First-principles data

Calculations on Au incorporated on the Bi sublattice (5-fold site) in intermetallic BaAg2Bi2 [Cmme] (1/12 substitution) with GGA-PBEsol yield a lattice constant c of 11.76 Å, a mean distance from the doped site to its 5 nearest neighbours of 2.745 Å and a change in volume per atom of -1.162 %.

Calculations on ClCoF [P2_1/m] with r²SCAN+rVV10 (remark: doubtful) yield a lattice constant c of 5.795 Å.

Calculations on Zr substituting for Sn in Sn6SiO8 [I-4m2] (1 in 12) with r²SCAN yield a lattice constant c of 11.38 Å, a mean distance from the doped site to its 2 nearest neighbours of 1.931 Å and a change in volume per atom of 3.047 %.

Calculations on Co incorporated on the Ni sublattice (site 2 of 2) in intermetallic Pd5Ni3 [P4/mmm] (16.7% Co doping) with r²SCAN (remark: doubtful) yield a lattice constant c of 14.44 Å.

Calculations on Ag4Ga3 [Fmm2] with r²SCAN yield a lattice constant c of 29.42 Å, a density of 8.809 g/cm³, a mean distance to the nearest neighbour of 2.857 Å and a mean distance from Ag to its 12 nearest neighbours of 2.902 Å.

Calculations on Pt substituting for Mo in scheelite-type CaMoO4 [I41/a] (1 in 4) with r²SCAN yield a lattice constant c of 11.26 Å, a mean distance from the doped site to its 4 nearest neighbours of 1.880 Å and a change in volume per atom of -1.155 %.

With r²SCAN+rVV10, we obtain for tin lead oxide (SnPbO3) [R-3] (remark: doubtful) a lattice constant c of 19.23 Å.

Calculations on Pd incorporated on the Pt sublattice in N2O2Pt [R-3m] (1/7 substitution) with r²SCAN+rVV10 (remark: doubtful) yield a lattice constant c of 23.70 Å.

With r²SCAN+rVV10, we obtain for Te substituting for I in PbBrI [R-3m] (1 in 8) (remark: doubtful) a lattice constant c of 40.06 Å.

Calculations on Sr incorporated on the Na sublattice in H3NNaO3P [P6_3] (1/6 substitution) with r²SCAN (remark: doubtful) yield a lattice constant c of 6.280 Å.

Calculations on Sn substituting for Bi (site 2 of 2) in Bi2SbSe3 [P-3m1] (1 in 12) with r²SCAN+D3(BJ) (remark: doubtful) yield a lattice constant c of 23.40 Å.

Calculations on Ag incorporated on the Pb sublattice (3-fold site) in minium (O4Pb3) (1/12 substitution) with HSE yield a lattice constant c of 6.758 Å, a mean distance from the doped site to its 3 nearest neighbours of 2.111 Å and a change in volume per atom of -1.721 %.

Calculations on P4N3Cl11 [R3] with HSE (remark: doubtful: two programs disagree under PBEsol) yield a lattice constant c of 15.43 Å.

With r²SCAN, we obtain for Zn incorporated on the Mg sublattice in intermetallic SrMg2AuGa [I4mm] (1/10 substitution) a lattice constant c of 11.86 Å, a mean distance from the doped site to its 8 nearest neighbours of 2.914 Å and a change in volume per atom of -1.592 %.

With r²SCAN, we obtain for Ti incorporated on the Y sublattice in 2H delafossite CuO2Y (1/8 substitution) (remark: doubtful: the run may have ended in a false, metastable or unconverged electronic or spin state) a lattice constant c of 11.33 Å.

Calculations on scandium zirconium sulfide (ScZrS) [P4/nmm] with r²SCAN (remark: doubtful) yield a lattice constant c of 9.194 Å.